First-principles data

We ran mBEEF on CaYAgS3 (space group P21/m, monoclinic) (remark: doubtful: it includes the strain energy of another functional's geometry) and found that its ΔE_f is -1.8 eV atom⁻¹.
We ran r²SCAN+rVV10 on Pb4Cd3S5Te2 (space group Cm, monoclinic) and found that its ΔE_f is -0.6 eV atom⁻¹.
When Co11Si5 (space group Pm-3m, cubic) is calculated with PBEsol, the ΔE_f is -0.4 eV atom⁻¹.
When Pd20Te7 (space group R-3) is calculated with PET-MAD-S 1.6 (machine-learned potential), the ΔE_f is -0.3 eV atom⁻¹.
When CuClI (space group P-1) is calculated with SevenNet-0 (machine-learned potential), the ΔE_f is -0.4 eV atom⁻¹.
When Y2Co3Rh (space group R-3m, rhombohedral) is calculated with LDA (remark: not the ground state; doubtful), the ΔE_f is -0.4 eV atom⁻¹.
We ran rVV10 on NbWSnS6 (space group Cm, monoclinic) and found that its ΔE_f is -0.7 eV atom⁻¹.
We ran r2SCAN on RbMnO4 (space group Pnma, orthorhombic) and found that its ΔE_f is -1.6 eV atom⁻¹.
We ran AM05 on TaMoCo5Pt (space group Amm2, orthorhombic) (remark: doubtful: it includes the strain energy of another functional's geometry) and found that its ΔE_f is -0.3 eV atom⁻¹.
We ran PET-OMat-S (machine-learned potential) on CoPt4Ni2Cu (space group P4mm, tetragonal) and found that its ΔE_f is -0.1 eV atom⁻¹.
We ran r2SCAN on Ti4Mn2Rh4Au2Al3Ga (space group Fmm2, orthorhombic) and found that its ΔE_f is -0.7 eV atom⁻¹.
When Au2Ag4InSn3 (space group Amm2) is calculated with vdW-DF3-opt2 (remark: doubtful: it includes the strain energy of another functional's geometry), the ΔE_f is 0.0 eV atom⁻¹.